According to r²SCAN+rVV10, C₁₂H₉ClN₂O₄S [Cc] has a me* of 5.70 m_e.